DFT results

compound & space group & system & theory & remark & result \\
\hline
TaVN & P4/nmm & neutral N interstitial, 24-atom cell & DFT-PBEsol & - & mean density of states in a window of roughly ±0.4 eV centred on E$_{F}$ 0.438 states/eV per atom \\
AlBSb$_{2}$ & R3m & neutral v$_\text{B}$ center, 28-atom cell & DFT-PBE & doubtful & mean density of states in a window of roughly ±0.4 eV centred on E$_{F}$ 0.178 states/eV per atom \\
TiMo3N4 & P-3m1 & B substituting for N (next to 3 Mo and 3 Ti), under +2% of biaxial strain in the (0001) plane, 25% B & DFT-PBE & - & mean density of states in a window of roughly ±0.4 eV centred on E$_{F}$ 0.482 states/eV per atom \\
Al$_{8}$Cu$_{6}$IrRu & Cmmm & Ni$_\text{Cu}$ center (next to 8 Al and 6 Cu), 8.33% Ni & DFT-PBE & - & mean density of states in a window of roughly ±0.4 eV centred on E$_{F}$ 0.247 states/eV per atom \\
beta-brass (ZnCu) & Pm$\bar{3}$m & Li$_\text{Zn}$ center, 25% Li & PBEsol+D3(BJ) & - & mean density of states in a window of roughly ±0.4 eV centred on E$_{F}$ 0.264 states/eV per atom \\
AlNbN$_{2}$ & P$\bar{3}$m1 & neutral v$_\text{Nb}$ center, under +2.4% of biaxial strain in the (0001) plane (on the ordered crystal's own axes), 36-atom cell & r²SCAN+D3(BJ)-ATM+SOC & - & mean density of states in a window of roughly ±0.4 eV centred on E$_{F}$ 0.214 states/eV per atom \\
Li4Ag2PbBi & R3m & - & DFT-PBEsol & - & mean density of states in a window of roughly ±0.4 eV centred on E$_{F}$ 0.199 states/eV per atom \\
PtPdTe$_{2}$Se$_{2}$ & P3m1 & neutral v$_\text{Te}$ center (next to 3 Pd), 24-atom cell & DFT-PBE & - & mean density of states in a window of roughly ±0.4 eV centred on E$_{F}$ 0.413 states/eV per atom \\
ZrTaC2 & R-3m & neutral Zr vacancy, 28-atom cell & DFT-PBEsol & - & mean density of states in a window of roughly ±0.4 eV centred on E$_{F}$ 0.229 states/eV per atom \\
famatinite Cu$_{3}$SbS$_{4}$ & - & neutral Cu$_\text{S}$ center, 32-atom cell & rev-vdW-DF2 & - & mean density of states in a window of roughly ±0.4 eV centred on E$_{F}$ 0.323 states/eV per atom \\
L12 AuAg$_{3}$ & - & - & DFT-PBEsol & - & mean density of states in a window of roughly ±0.4 eV centred on E$_{F}$ 0.269 states/eV per atom; isotropic shear modulus μ (Hill approximation) 35.68 GPa; Young's modulus (Voigt–Reuss–Hill average) 98.23 GPa; ΔE$_{mix}$ vs. Fm$\bar{3}$m Ag and Fm$\bar{3}$m Au -45.74 meV per atom \\
V3Ta2NbC6 & P-6 & - & DFT-PBEsol & - & mean density of states in a window of roughly ±0.4 eV centred on E$_{F}$ 0.520 states/eV per atom; ΔH$_{mix}$ relative to VTaC$_{2}$ (P$\bar{6}$) and VNbC$_{2}$ (P$\bar{6}$) 0.353 meV per atom \\